Ti₄AuC₂As (P6̄m2, #187) by PBEsol → lowest optical phonon at the zone centre (negative if imaginary) 65.74 cm⁻¹
AuZn₂Ga (P4/mmm, #123) by vdW-DF2 (remark: doubtful: it relaxed to a cell whose proportions differ from the given one's by over 8%) → lowest optical phonon at the zone centre (negative if imaginary) -34.11 cm⁻¹
CaY₃Bi₄ (P2/c, #13) by PBEsol → lowest optical phonon at the zone centre (negative if imaginary) 40.53 cm⁻¹
Pd₆CuGa₅ (P2/m, #10) by PBEsol → lowest optical phonon at the zone centre (negative if imaginary) 29.38 cm⁻¹
CoNi₅ (P6̄m2, #187) by r2SCAN → lowest optical phonon at the zone centre (negative if imaginary) 68.63 cm⁻¹
PtNi₂Sn₄ (R3̄m, #166) by PBEsol → lowest optical phonon at the zone centre (negative if imaginary) 71.29 cm⁻¹
W2CoNi (C2/m) by MACE-MPA-0 (machine-learned potential) → lowest optical phonon at the zone centre (negative if imaginary) 68.03 cm⁻¹
Ca₂ScO₃ (Immm, #71) by MACE-MPA-0 (machine-learned potential) → lowest optical phonon at the zone centre (negative if imaginary) 123.2 cm⁻¹
Pt₂Cu₅ (C2/c, #15) by MEAM (force field) → lowest optical phonon at the zone centre (negative if imaginary) 69.48 cm⁻¹
La₂Mn₂CGe₂ (C2/m, #12) by r2SCAN → lowest optical phonon at the zone centre (negative if imaginary) 99.25 cm⁻¹
MgSc₄Ag₅ (P4/mmm, #123) by PBEsol → lowest optical phonon at the zone centre (negative if imaginary) 48.71 cm⁻¹
Sc₃Ru₂Au (P4/mmm, #123) by MACE-MPA-0 (machine-learned potential) → lowest optical phonon at the zone centre (negative if imaginary) 70.53 cm⁻¹
MgPb2Sn2Se5 (Imm2) by PET-OMat-S (machine-learned potential) → lowest optical phonon at the zone centre (negative if imaginary) -71.52 cm⁻¹
CuGePS (R3m, #160) by SevenNet-l3i5 (machine-learned potential) → lowest optical phonon at the zone centre (negative if imaginary) 68.08 cm⁻¹
CdHgZn₃Te₅ (R3m, #160) by PET-OMat-S (machine-learned potential) → lowest optical phonon at the zone centre (negative if imaginary) 20.32 cm⁻¹
Ti₄Mo (P2₁/m, #11) by EAM (force field) (remark: doubtful: it relaxed to a cell whose proportions differ from the given one's by over 8%) → lowest optical phonon at the zone centre (negative if imaginary) 77.81 cm⁻¹